Formula	Symmetry	Case	Functional	Conduction-band effective mass [m₀]
InAlN2	Pmn21	-1.5% biaxial strain in the (001) plane	DFT (PBE)	0.18
ScInO3	R32, rhombohedral	-	DFT (r2SCAN)	0.37